Calculated properties

tetragonal rutile tin dioxide, point defect Ti_{Sn} by DD-RSH-CAM (remark: less sure for a partly filled d or f shell; the host's gap may be too wide; this method missed its lab check) -> transition level above valence band (+1/0) 1.44 eV, transition level below conduction band (+1/0) 2.70 eV